Computed values

- SrMgSn (Pnma), (001) surface, 8.7 Å film: HSE06 computed band gap 0.5 eV
- zirconium nitride (Zr3N2) (R3m), neutral N vacancy (site 2 of 2), 35-atom cell: r²SCAN density of states within about 0.4 eV of the Fermi level 0.567 states/eV per atom
- intermetallic LaNi2Al5 (Immm), Ni-site Zn, 1 in 8: BLYP (remark: doubtful: it includes the strain energy of another functional's geometry) substitution energy 1.5 eV
- gallium aluminum phosphide (Ga3AlP4) (P-1), neutral Ga vacancy (site 3 of 3), 32-atom cell: HSE06 (remark: doubtful: a missing or small moment may come from starting with too little spin, or none) computed gap between filled and empty levels 0.000 eV, net spin moment of the cell 0.000 μB, largest spin moment on one atom 0.000 μB